Computed values

Ba₆SrTh(BO₃)₆ [No. 148], temperature: 300 by DFT (r2SCAN) => κL along c at 300 K (r2SCAN-BTE) 0.93 W/(m·K)
ZrSn₂O₆ [No. 65], temperature: 300 by DFT (r2SCAN) => κL along c at 300 K (r2SCAN-BTE) 32.67 W/(m·K)
LiAuGa₂Te₄ [No. 121], temperature: 300 by r2SCAN+rVV10 => κL along c at 300 K (r2SCAN-BTE) 0.46 W/(m·K)
RhSiSe [No. 14], temperature: 300, grain: 20 by r2SCAN+rVV10 => κL along c at 300 K (r2SCAN-BTE) 22.74 W/(m·K)